We ran HISS on the (100) face of Ni4Cu3Zn (I4/mmm, no. 139) (9.9 Å slab) (remark: doubtful) and found that its density of states within about 0.2 eV of the Fermi energy is 0.247 states/eV per atom.

We ran SevenNet-l3i5 (machine-learned potential) on Cr12Ir3Rh (Fm-3, no. 202) and found that its compression modulus is 266 GPa.

We ran DFT-PBEsol on τ-MnAl and found that its density of states within about 0.4 eV of the Fermi energy is 0.594 states/eV per atom, its spin polarization near EF is -40.07 % and its highest spin magnetic moment among all atomic sites is 2.295 μB. In experiments on MnAl (τ, P4/mmm), the ordered moment is 1.94 μB (for Mn).

We ran DFT-HSE06 on the (010) face of K2BeO2 (P2_1/c, no. 14) (5.7 Å slab) and found that its IP is 3.4 eV.

We ran DFT-PBEsol on a neutral missing nickel atom in PtNi4 (I4/m, no. 87) (30-atom simulation cell) and found that its density of states within about 0.4 eV of the Fermi energy is 1.489 states/eV per atom, its spin polarization near EF is -52.13 %, its M_tot per cell is 16.81 μB and its highest spin magnetic moment among all atomic sites is 0.709 μB.

We ran DFT-r2SCAN on a neutral missing zirconium atom in ZrNi4P2 (P4_2/mnm, no. 136) (28-atom simulation cell) and found that its density of states within about 0.4 eV of the Fermi energy is 0.664 states/eV per atom.

When A15 Nb3Te is calculated with DFT-HSE06, the density of states within about 0.4 eV of the Fermi energy is 0.418 states/eV per atom.

We ran DFT-PBEsol on CoAu5In4 (Cm, no. 8) and found that its calculated band-gap energy is 0.0 eV.

We ran DFT-HSE06 on a neutral S vacancy in NpS (Fm-3m) (32-atom cell) and found that its M_tot per cell is 68.62 μB and its highest spin magnetic moment among all atomic sites is 3.675 μB.

When neutral arsenic on the gallium site (site 1 of 4) in In3Ga4AsSb6 (P1, no. 1) (28-atom simulation cell) is calculated with DFT-PBEsol, the calculated E_LUMO − E_HOMO is 0.000 eV.

When a gadolinium-for-calcium substitution in cubic CaF2 (substituted fraction x = 1/8) is calculated with DFT-PBEsol (remark: doubtful), the M_tot per cell is 6.815 μB and the highest spin magnetic moment among all atomic sites is 6.372 μB.

When a cadmium-for-zirconium substitution in rock-salt ZrC (Fm-3m, no. 225) (12.5% Cd-doped) is calculated with DFT-r2SCAN, the density of states within about 0.4 eV of the Fermi energy is 0.286 states/eV per atom.